DFT results

According to r2SCAN+rVV10//rev-vdW-DF2, splitting of Ir(CH2CCH2)* into Ir* and CH2CCH2* on Si-terminated IrSi(011), indexed with b < a < c, precovered by 16.5 Si per square nanometre (supercell area of 1.57 nm²) (remark: this method puts whole depositions too far uphill; the surface itself rearranges) has a reaction energy with each species adsorbed separately of -1.31 eV. At the r2SCAN molecular dynamics level, the recoil ejection of Pt from the surface of bare Pt(111) slab (kick 25° from the outward normal at a random open azimuth to the outermost Pt atom with 9 Pt-Pt bonds to the surface, 0.80 nm² cell at 0 K, single trajectory after a 10.52 eV recoil) shows an outward z-displacement of Pt at time 163.2 fs of 3.53 angstrom, an outward z-displacement of Pt at time 206.59 fs of 4.01 angstrom and an outward z-displacement of Pt at time 263.84 fs of 4.50 angstrom. At the RPBE//rev-vdW-DF2 level, the CHC(C)CH(O)CC/Ir(100) adsorption system (remark: the same calculation in rev-vdW-DF2 missed its lab check) shows a formation energy relative to CH4(g), H2O(g) and H2(g) of 10.62 eV. According to r2SCAN+rVV10, the reaction HBr(g) → HBr(surface, split or whole) on initially clean α-Al2O3(1-102) surface after adsorption of 6.6 HBr molecules per nm² (1.22 nm² supercell) (remark: not checked against measurements; a rebuilt layer, which a real surface needn't reach) has an average reaction energy from zero to this coverage of -1.73 eV and a mean energy change of the reaction on going from 4.1 nm⁻² to this coverage of -1.20 eV. At the harmonic transition-state theory on rev-vdW-DF2 level, the reaction Ti(CH3)2Cp2* → Ti(CH2)(CH3)Cp2* + H* on Si/Ti-terminated C54-TiSi2(131) (axes a < b < c) (remark: this method missed its lab check on barriers; the barrier may be too low, as DFT didn't follow the whole path) shows a log10(k_1/s⁻¹), forward step, T = 200 °C of 5.5, a log10(k_1/s⁻¹), forward step, T = 300 °C of 6.7, a log10(k_1/s⁻¹), forward step, T = 400 °C of 7.5 and a common logarithm of the reaction probability per molecule striking the surface from the gas at 300 °C of 0.0. According to DFT (r2SCAN), the La_Hf–V_O pair in hafnium dioxide [Pca21] (lowest-energy configuration for each charge state) (remark: not checked against measurements) has a trace of the relaxation volume tensor for q = -1, E_F at the VBM of 9.9 Å3, a relaxation volume in charge state -1 with the Fermi level at the conduction band minimum of 8.2 Å3, a strain derivative of the defect formation energy, dE_f/dε, for biaxial tension in the (001) plane, q = -1, E_F at the VBM of -184 meV/% and a first derivative of the defect formation energy with respect to tensile strain, [100] uniaxial stress, q = -1, Fermi level pinned at the top of the valence band of -33 meV/%. According to HSE06 on r2SCAN geometries, an O atom (bonded to 3 In; 2.91 Å from the defect) at interstitial H (charge +1; as a hydroxyl; nearest metals In at 2.8 Å, Zn at 2.8 Å, In at 2.9 Å, Ga at 3.4 Å and In at 3.7 Å) in amorphous multicomponent oxide with In, Ga and Zn cations in a mole ratio of 10:1:1 (remark: such values missed their lab check; a learned potential made the glass; includes a lasting rearrangement of the glass) has an oxygen-17 quadrupolar coupling C_Q of 5.92 MHz. At the r2SCAN on HSE06 geometries level, the Ge_La–Si_La pair in hexagonal lanthanum(III) oxide (charge -1, spin 1/2, about C1 symmetry, nucleus: La with 7 O at 2.39 to 2.88 Å, 3.48 Å from the atom with the most spin) (remark: this charge is never the stable one; the isotropic part lacks core polarization) shows an A_iso(¹³⁹La) of 69.4 MHz and a b(¹³⁹La) (A∥ = a_iso + 2b) of 12.8 MHz. According to DFT (r2SCAN), a Zn atom (bonded to 4 O; 3.54 Å from the defect) at an O vacancy holding one H (charge +1; as H on metal; the missing O was bonded to 2 In and 2 Zn; nearest metals Zn at 1.9 Å, Zn at 2.0 Å, In at 2.2 Å, In at 2.4 Å and Ga at 3.3 Å) in amorphous multicomponent oxide with In, Ga and Zn cations in a mole ratio of 5:1:3 (remark: not checked against measurements; a learned potential made the glass; without the cell's charged background, about 0.2 eV higher per unit of positive charge; with the core hole its sign may differ) has an initial-state contribution to the Zn 1s binding energy shift from the average over Zn atoms in the defect-free film of -0.34 eV and a change in the atom's initial-state Zn 1s binding energy on introducing the defect of -0.06 eV. According to r2SCAN+rVV10, antipolar Pbca HfO2 co-doped with 12.5% Gd on the cation sublattice and 6.25% F on the anion sublattice (zero external stress, random alloy modelled by one Hf28Gd4O60F4 SQS) has an average Bader charge per Gd atom of 2.22 e, an average Bader charge per Hf atom of 2.73 e, an average Bader charge per O atom of -1.37 e and an average Bader charge per F atom of -0.82 e. According to DFT (r2SCAN), an O atom (bonded to 2 In, 1 Ga and 1 Zn; to 1 In, 2 Ga and 1 Zn without the defect; 2.05 Å from the defect) at an O vacancy with one H 6.8 Å away (charge +1; as H on metal; the missing O was bonded to 2 In, 1 Ga and 1 Zn; the metals nearest to the vacant site are Zn at 1.9 Å, In at 1.9 Å, Ga at 2.3 Å, In at 2.5 Å and In at 3.4 Å) in amorphous In-Ga-Zn oxide (In:Ga:Zn = 3:2:1) (remark: such values missed their lab check; a learned potential made the glass; includes a lasting rearrangement of the glass) has an oxygen-17 quadrupolar coupling C_Q of -1.66 MHz and a quadrupolar asymmetry parameter η_Q of 0.88. At the HISS level, Cu_Y in cubic yttrium(III) oxide [Ia-3] (Y site surrounded by 6 O atoms averaging 2.28 Å away, m_tot(q = +1) = 1 μB, m_tot(q = 0) = 2 μB, q = 0 not in its ground-state configuration) (remark: the host also self-traps holes; such values missed their lab check) shows a vertical optical emission energy, defect to valence band, charge 0 before capture of 0.09 eV and a vertical photoionization energy for hole emission from charge state +1 of 2.77 eV. At the DD-PBE0 level, oxygen interstitial (O_i) in amorphous In-Zn oxide with In:Zn = 5:1 (at a site where it rests at charge 0 as a peroxide ion, with O bonded to Zn at 1.98 Å, Zn at 2.05 Å, In at 2.22 Å, and O bonded to Zn at 2.01 Å, In at 2.42 Å, In at 2.44 Å) (remark: a learned potential made the glass; not checked against measurements, and a related check on crystals missed; a single hole may be bound too weakly; one site in one model; includes a lasting rearrangement of the glass; a lower form of another sort isn't counted) shows a (−1/−2) level's depth below the conduction band minimum of 1.34 eV and a (−1/−2) level relative to the valence band maximum of 1.20 eV. According to LAK with a full core hole on r2SCAN geometries, the mean spectrum of 8 random O atoms in amorphous multicomponent oxide with In, Ga and Zn cations in a mole ratio of 2:3:1 (defect-free, melt-quenched sample 7, broadened by 1 eV, energy scale aligned to the experimental peak of ZnO) (remark: such values missed their lab check; a learned potential made the glass) has an O K-edge absorption threshold (taken at a cross-section of 0.25 Mb) of 532.04 eV, an absorption-weighted mean photon energy ⟨E⟩ at the O K edge from 528 to 548 eV of 538.47 eV, an E_peak (O K-edge XAS, peak 1 of 2) of 534.0 eV and an O K-edge photoabsorption peak location (no. 2 of 2) of 536.9 eV. At the LAK on r2SCAN geometries level, a Ga atom (bonded to 4 O at 1.83 to 1.89 Å) (the higher in coupling of 2 such) in amorphous In-Ga oxide (In:Ga = 2:1) (defect-free, quenched sample 3) (remark: such values missed their lab check; a learned potential made the glass) shows a ⁷¹Ga quadrupole coupling C_Q (eQV_zz/h) of 16.2 MHz. According to harmonic transition-state theory on RPBE//rev-vdW-DF2, SiH4* → SiH3* + H* on the Si-terminated tetragonal WSi2(112) surface with 4.0 N(CH3)2/nm² preadsorbed (supercell area of 1.24 nm²) (remark: the reactant is unbound in this method, so this means little) has a log10(k_1/s⁻¹), forward step, T = 200 °C of -2.9, a log10(k_1/s⁻¹), forward step, T = 300 °C of -0.5 and a log10(k_1/s⁻¹), forward step, T = 400 °C of 1.1.